DFT results

| compound | space group | case | method | remark | result |
|---|---|---|---|---|---|
| Ag3CsS2 | #12 | S-site Cl (Cl(S)) (site 1 of 2), 1 of 12 replaced | r2SCAN meta-GGA | - | lattice constant a 16.07 Å; unit-cell parameter b 4.304 Å; c 9.209 Å; average bond length at the dopant site (4 nearest neighbors) 2.970 Å; ΔV/V (per-atom volumes) 0.586 % |
| Ga2In2Se3Te | #156 | In-site Pb (Pb(In)) (site 1 of 2), 1 of 8 replaced | PW91 | doubtful: it includes the strain energy of another functional's geometry | substitution energy 1.13 eV |
| HfSnO4 | Cm | neutral Sn vacancy (site 2 of 2), 36-atom cell | DFT (PBEsol) | doubtful | net spin magnetization integrated over the cell 4 Bohr magnetons |
| Ga2PAs | #8 | - | GFN1-xTB (tight binding) | - | mean atomic volume 23.2 Å^3/atom |